The reaction [C2H5O]* + Hf(NMe2)4 → NMe2* + [C2H5O]Hf(NMe2)3 (Hf(NMe2)4 = tetrakis(dimethylamido)hafnium) at a full inhibitor layer of ethanol (bound by EtOH + OH* → C2H5O* + H2O; 5.4 per nm²) on amorphous Al2O3 with 7.2 OH per nm² (1.11 nm² cell) was studied in r²SCAN+rVV10 (remark: not checked against measurements; from a constrained structure, not a true saddle; one patch of a glass that a learned potential made; the products lie above the transition state; the slab has a lower form), where its ΔETS (vs. separated reactants) equals 0.24 eV.
The reaction Mo(PhEt)2 → C16H19Mo* + H* (by C-H scission; Mo(PhEt)2 = bis(ethylbenzene)molybdenum) at a full inhibitor layer of 3-hexyne (bound by hexyne → C6H9* + ½ H2; 3.3 per nm²), less one molecule per cell, on Mo (110), bare (in-plane cell area 1.54 nm²) was studied in rev-vdW-DF2//r²SCAN+rVV10 (remark: not checked against measurements; a structure isn't fully relaxed), where its ΔETS (vs. separated reactants) equals 0.11 eV, its inhibitor-induced shift in transition-state energy (inhibited minus uninhibited surface, each at its best site) equals 3.20 eV and its ΔE_rxn (separated reactants → adsorbed products) equals -1.01 eV.